At the LDA level, ZrO$_2$ (polar orthorhombic, No. 29) doped with Ba and Nb on 3.12% and 6.25% of the cation sites respectively (stress-free, one quasi-random Zr29Nb2BaO64 cell, lowest unconstrained path found for polarization reversal in 32 formula units) (remark: not checked against measurements) shows a switching barrier E$_b$ of 28.3 meV per formula unit.
According to HSE06 (partly with r²SCAN force constants) + T-matrix, vanadium on the In site in bixbyite In$_2$O$_3$ (C2-symmetric In site, charge +2) (remark: not checked against measurements; the defect's scattering is probably a little low; a charged defect's resonance can depend on the cell's size) has a lowest-lying phonon scattering resonance frequency, phase-shift derived, sharp or broad of 3.1 THz.
According to r²SCAN, a Ga atom (with a share of the trapped electrons; neighbours O at 1.91, 1.94, 1.96 and 2.05 Å; nearest metal Zn at 2.59 Å; 1.55 Å from the defect) at an O vacancy (charge 0; the missing O was bonded to 2 Ga and 1 Zn; nearest metals Zn at 1.5 Å, Ga at 1.6 Å, Ga at 1.8 Å, Ga at 3.1 Å and Ga at 3.3 Å) in amorphous Ga-Zn oxide (Ga:Zn = 2:1) (remark: not checked against measurements; a learned potential made the glass; with the core hole its sign may differ) has an initial-state gallium 1s core-electron binding energy minus its mean value in the film without defects of 0.01 eV and a change in the atom's initial-state Ga 1s binding energy on introducing the defect of 0.16 eV.
At the harmonic transition-state theory on optB88-vdW//rev-vdW-DF2 level, the elementary step PH* → H* + P* on the (110) surface of tetragonal MoSi$_2$ terminated by both Mo and Si (remark: the same calculation in rev-vdW-DF2 missed its lab check on barriers; the saddle is mainly another motion than the bond's breaking) shows a log10 of the forward rate constant in s⁻¹ at 200 °C of 11.1, a log10 of the forward rate constant in s⁻¹ at 300 °C of 11.4, a log10 of the forward rate constant in s⁻¹ at 400 °C of 11.7 and a lg(k$_{rev}$/s⁻¹) at 300 °C, site-normalised, unit coverages of 4.3.